RuIn3 [P42/mnm] / DFT (PBEsol) / atomic volume 22.0 Å3/atom